First-principles data

GaAsO3 (R3m) | DFT (LDA) | total (electronic + ionic) dielectric constant 9.9
NaNCO (R-3) | r2SCAN+D3(BJ)-ATM | total (electronic + ionic) dielectric constant 3.7
Ag2NbAsO6 (P-1, triclinic) | DFT (r2SCAN) | total (electronic + ionic) dielectric constant 13.4
CsLiGeF6 (P312, trigonal), in the unit cell of RbLiGeF6 | DFT (r2SCAN) | total (electronic + ionic) dielectric constant 4.9
AlGa2P2Sb (Cm, monoclinic), +2% (100) biaxial strain | DFT-PBEsol (remark: doubtful) | total (electronic + ionic) dielectric constant 14.4
NaAuBaTeSe (P2, monoclinic), -0.8% axial strain in the [010] direction | DFT (r2SCAN) | total (electronic + ionic) dielectric constant 11.1
LaYV2O8 (I-4m2, tetragonal), under 9 GPa | DFT (r2SCAN) | total (electronic + ionic) dielectric constant 10.5
SrCdSn2O6 (R3, rhombohedral) | DFT-PBEsol | total (electronic + ionic) dielectric constant 19.4
ordered RbBeBr0.5Cl2.5 (Cm, monoclinic) | DFT-PBEsol | total (electronic + ionic) dielectric constant 5.7
KYSeS (C2/m) | DFT (r2SCAN) | total (electronic + ionic) dielectric constant 11.4
Fr2Na3Cl5 (C2/m) | DFT (r2SCAN) | total (electronic + ionic) dielectric constant 6.3
ordered Ga0.4Al0.6As0.8P0.2 (R3m, rhombohedral) | DFT-PBEsol (remark: doubtful) | total (electronic + ionic) dielectric constant 12.8